Computed values

| formula | space group | method | result |
|---|---|---|---|
| K3Na3CoBr8 | R-3m, #166 | r²SCAN+U+rVV10 shifted to the HSE06 gap | energy at which direct absorption first reaches 1 per micrometre 4.39 eV; computed excess of the optical onset over the energy gap 0.35 eV; energy at which direct absorption first reaches 10 per micrometre 4.88 eV; absorption coefficient at 589 nm from direct transitions 0.00 per μm; ideal solar cell efficiency for a 0.5 μm thick absorber with direct absorption only 0.0 % |
| AuGeSb | C2, #5 | r²SCAN+rVV10 | ω_p 0.67 eV; root-mean-square Fermi velocity 3.81 ×10⁵ m/s; product of resistivity and mean free path 448 ×10⁻¹⁶ Ω m²; smallest principal plasma frequency 0.33 eV; maximum plasma energy ħω_p 0.83 eV; resistivity × MFP along the best axis 307 ×10⁻¹⁶ Ω m² |